Computed values

SrCaLaBiO6 (#4) | an optimally tuned hybrid with spin-orbit coupling | theoretical band gap E_g 4.65 eV
NbPSe (#71) | r2SCAN meta-GGA | theoretical band gap E_g 0.00 eV